Calculated properties

## Al0.67Sc0.33N in the NaCl (B1) structure containing 33.3% gallium on the metal sites, zero stress, one Sc16Al16Ga16N48 special quasirandom structure (SQS)
r2SCAN+rVV10 results
effective coordination number of N: 5.8
mean bond length of N: 2.122 Å

## magnesium and silicon co-doped GaN, rocksalt phase, at 12.5% and 12.5% of the cation sites, respectively, zero stress, one Ga36Mg6Si6N48 special quasirandom structure (SQS)
r2SCAN+rVV10 results
effective coordination number of N: 5.6
mean bond length of N: 2.072 Å

## B3-type GaN with cation-site occupancies of 16.7% Ca and 16.7% Si, zero stress, one Ga32Ca8Si8N48 special quasirandom structure (SQS)
r2SCAN+rVV10 results
effective coordination number of N: 3.3
mean bond length of N: 1.910 Å

## antipolar orthorhombic (Pbca) HfO2 with V on 6.25% of the cation sites and N on 3.12% of the anion sites, stress-free, one quasi-random Hf30V2O62N2 cell
r2SCAN+rVV10 results
effective coordination number of N: 1.0
mean bond length of N: 1.627 Å

## rock salt AlN with Zn on 8.33% of the cation sites and Ti on 8.33% of the cation sites, stress-free, one quasi-random Al40Zn4Ti4N48 cell
r2SCAN+rVV10 results
effective coordination number of N: 5.9
mean bond length of N: 2.036 Å

## wurtzite AlN with 12.5% Zn and 12.5% Sn on the cation sublattice, zero stress, one Al36Zn6Sn6N48 special quasirandom structure (SQS)
r2SCAN+rVV10 results
effective coordination number of N: 3.9
mean bond length of N: 1.921 Å

## magnesium and hafnium co-doped AlN, rocksalt phase, at 25% and 25% of the cation sites, respectively, zero stress, one Al24Mg12Hf12N48 special quasirandom structure (SQS)
r2SCAN+rVV10 results
effective coordination number of N: 5.7
mean bond length of N: 2.119 Å

## wurtzite AlN with 8.33% Mg and 8.33% Si on the cation sublattice, (0001) thin film under +1% biaxial strain, one quasirandom Al40Mg4Si4N48 supercell
r2SCAN+rVV10 results
effective coordination number of N: 3.8
mean bond length of N: 1.889 Å

## Ga0.75Sc0.25N in the NaCl (B1) structure containing 8.33% aluminum on the metal sites, zero stress, one Ga32Sc12Al4N48 special quasirandom structure (SQS)
r2SCAN+rVV10 results
effective coordination number of N: 5.9
mean bond length of N: 2.132 Å

## wurtzite AlN with 8.33% Ca and 8.33% Hf on the cation sublattice, (0001) thin film under -3% biaxial strain, one quasirandom Al40Ca4Hf4N48 supercell
r2SCAN+rVV10 results
effective coordination number of N: 3.7
mean bond length of N: 1.892 Å

## wurtzite AlN with Be on 25% of the cation sites and Ge on 25% of the cation sites, stress-free, one quasi-random Al24Be12Ge12N48 cell
r2SCAN+rVV10 results
effective coordination number of N: 3.9
mean bond length of N: 1.854 Å

## zinc blende Al0.67Sc0.33N with In on 8.33% of the cation sites, stress-free, one quasi-random Al28Sc16In4N48 cell
r2SCAN+rVV10 results
effective coordination number of N: 3.8
mean bond length of N: 1.967 Å

## lanthanum-doped Al0.75Sc0.25N, hexagonal BN-like polymorph with planarity enforced, 16.7% cation-site doping, zero stress, one Al28Sc12La8N48 special quasirandom structure (SQS)
r2SCAN+rVV10 results
effective coordination number of N: 3.7
mean bond length of N: 2.020 Å

## Zn,O-codoped wurtzite Al0.67Sc0.33N with 4.17% of the cation sites occupied by Zn and 4.17% of the anion sites by O, zero stress, one Al30Sc16Zn2N46O2 special quasirandom structure (SQS)
r2SCAN+rVV10 results
effective coordination number of N: 3.8
mean bond length of N: 1.946 Å
effective coordination number of O: 3.9
mean bond length of O: 2.033 Å

## gallium-doped Al0.75Sc0.25N, hexagonal BN-like polymorph with planarity enforced, 8.33% cation-site doping, wz (0001) in-plane lattice, ε_∥ = 0%, 1 SQS, Al32Sc12Ga4N48
r2SCAN+rVV10 results
effective coordination number of N: 3.5
mean bond length of N: 1.883 Å

## rock salt AlN with Mg on 4.17% of the cation sites and Zr on 4.17% of the cation sites, stress-free, one quasi-random Al44Mg2Zr2N48 cell
r2SCAN+rVV10 results
effective coordination number of N: 5.9
mean bond length of N: 2.035 Å